First-principles data

At the r2SCAN+rVV10 level, a freestanding Hf0.5Zr0.5O2 membrane with (001) faces and 12 cation layers, derived from the polar oIII polymorph (Pca2_1) (c-axis polarization, plane-by-plane Hf/Zr alternation, 1×2 surface supercell, 1 extra O²⁻ on the positive surface and as many missing from the negative surface per 53 Å²) (remark: not checked against measurements; rough, as the bare film leaves this phase) shows a reaction energy per pair of charges placed on the surfaces, relative to the clean slab (negative if favourable) of 0.759 eV.